Simulation summary

* SrYCuTe2S [Cmcm]: r2SCAN+rVV10 elastic constant (C11) 99.9 GPa, elastic constant (C12) 33.5 GPa, elastic constant (C13) 24.3 GPa, elastic constant (C22) 85.1 GPa, elastic constant (C23) 33.3 GPa, elastic constant (C33) 114 GPa
* ThHfFe₂H₆ [R3̄m]: r2SCAN elastic constant (C11) 283 GPa, elastic constant (C12) 86.8 GPa, elastic constant (C13) 88.8 GPa, elastic constant (C33) 220 GPa, elastic constant (C44) 79.3 GPa, elastic constant (C14) -10.8 GPa